First-principles data

the reaction CH2NH2* → CHNH2* + H* on Mo(111); rev-vdW-DF2; C-H bond length in the transition state (breaking bond) 1.65 Å; magnitude of the TS imaginary frequency with the slab atoms held fixed 801 cm^-1; net Bader charge of the adsorbate at the transition state -0.73 e; ZPE difference between transition state and initial state -0.15 eV
the reaction cyclo[C(CHC)CH(O)CCHCHCH]* + O* → cyclo[C(CHC)CCHCHCCH(O)]* + OH* on Ru(10-15); rev-vdW-DF2; C-H bond length in the transition state (breaking bond) 1.49 Å; d(H–O) at the transition state for the incipient bond 1.18 Å; magnitude of the TS imaginary frequency with the slab atoms held fixed 1539 cm^-1; net Bader charge of the adsorbate at the transition state -2.27 e; ZPE difference between transition state and initial state -0.13 eV
dissociation of adsorbed acac into adsorbed CH3C(O)CHC(CH2)O and H on Rh(211), acac: acetylacetonate; rev-vdW-DF2; C-H bond length in the transition state (breaking bond) 1.45 Å; magnitude of the TS imaginary frequency with the slab atoms held fixed 862 cm^-1; net Bader charge of the adsorbate at the transition state -0.61 e; ZPE difference between transition state and initial state -0.15 eV